Calculated properties

Q: What does PBEsol on r2SCAN geometries give for interstitial O (3.2 Å into the electrode from the electrode's outer plane; nearest its centre are O at 0.0 Å, Ta at 2.0 Å and Ta at 2.0 Å) in a stack of amorphous HfO2 film with TaN(001) top and bottom electrodes and 4.8 × 10¹⁴ cm⁻² of extra oxygen (remark: atoms' shifts narrowly missed their lab check; one small model of the interface; the stack has a lower, rebuilt form; includes a wider rearrangement of the stack)?
A: The defect-induced initial-state Ta 4f binding-energy shift for one atom 2.0 Å from the defect center (lower-valued of 2 site types at that distance) is 0.06 eV, the initial-state ΔBE(Ta 4f) due to the defect (avg. of 2 atoms, higher ΔBE of 2 site types 2.0 Å from defect center) is 0.26 eV, the initial-state Ta 4f BE with the defect minus that without it, for one atom 2.1 Å from the defect center is -0.59 eV, the initial-state contribution to the defect-induced N 1s binding-energy shift ΔEB, averaged over 2 atoms at a distance of 2.3 Å from the defect center is -1.10 eV, the defect-induced initial-state N 1s binding-energy shift for one atom 2.4 Å from the defect center (lower-valued of 2 site types at that distance) is -1.01 eV and the defect-induced N 1s XPS binding energy shift in the initial-state approximation for the one atom of the higher-valued of 2 types located 2.4 Å from the center of the defect is -0.63 eV.